Simulation summary

| Crystal | Symmetry | Case | Functional | Remark | Result | observed |
|---|---|---|---|---|---|---|
| As4S3 | Pnma | (120) surface | r2SCAN+rVV10 | - | surface energy 0.17 J/m2 | - |
| NiZrP₂ | P4/nmm, No. 129 | - | r²SCAN | - | bulk modulus 162 GPa | - |
| Rb₂AsS₃ | C2/m, No. 12 | - | diffusion Monte Carlo on cohesion (with LDA's fixed nodes) | - | cohesive energy by diffusion Monte Carlo 3.174 eV per atom | - |
| (116) Ni₂GdP₂ surface | I4/mmm, No. 139 | - | r²SCAN | - | work function 3.74 eV | - |
| Y3FeAl3Si2 | P-62m | - | PBEsol, Reuss's bound at 300 K | - | Reuss bulk modulus at 300 K by PBEsol 94.7 GPa | - |
| wurtzite MgS | P63mc | - | r²SCAN | - | formation energy -1.65 eV/atom | MgS (Fm-3m): formation enthalpy -346 kJ/mol, or -1.793 eV/atom (298.15 K) |
| Na₃BP₂ | P2₁/c, No. 14 | - | r2SCAN+rVV10 | - | bulk modulus 27 GPa | - |
| FeMn₂Si | F4̄3m, No. 216 | - | r²SCAN | - | density 7.13 g/cm³; energy above competing phases 53 meV/atom; cohesive energy 4.17 eV/atom; states at Fermi level 0.39 per eV per atom | - |
| La₄SiO₂ | Cmcm, No. 63 | - | r²SCAN | - | density 6.43 g/cm³; energy above competing phases 59 meV/atom; cohesive energy 5.68 eV/atom; states at Fermi level 0.43 per eV per atom | - |
| MoTl₂F₅ | C2/c, No. 15 | - | HSE | - | volume 19.2 Å³/atom | - |
| AlCr2S4 | Fd-3m | - | r²SCAN | - | formation energy -1.08 eV/atom | - |
| ordered CuInSe₁.₅S₀.₅ | C2, No. 5 | - | r²SCAN | - | volume 23.6 Å³/atom | - |
| (101̄) IrPdO₄ surface | P2/m, No. 10 | - | r²SCAN | - | work function 6.90 eV | - |
| Ca₄LiB₃N₆ | Im3̄m, No. 229 | - | r²SCAN | - | density 2.65 g/cm³; energy above competing phases -41 meV/atom; cohesive energy 5.43 eV/atom | density 2.626 g/cm³ (cubic, X-ray density) |
| CrMgF₆ | R3̄, No. 148 | - | r2SCANh | the magnetic order is undecided | magnetic moment 0.25 μB/atom | - |
| (010) GaZr₃O surface | Cmcm, No. 63 | - | r²SCAN | - | surface energy 1.62 J/m2 | - |